Calculated properties

| Formula | Symmetry | Case | Functional | Result |
|---|---|---|---|---|
| α-Al₂O₃ | R-3c, #167 | pair made of F at the O position and Cl at the O position | HSE06 | charge-state transition level (+2/0) referenced to the VBM 6.81 eV; charge-state transition level (+2/0) under the CBM 1.30 eV; charge-state transition level (0/-2) referenced to the VBM 7.59 eV; charge-state transition level (0/-2) under the CBM 0.52 eV |
| Mg2TiO2(BO3) | Pbam | (100) surface, ending in half a plane of Mg over 2 O, O, 2 O, B, Ti, Ti, B, 2 O, O, 2 O, 4 Mg and 2 O, from the bulk band edges | HSE06 | EA 1.38 eV |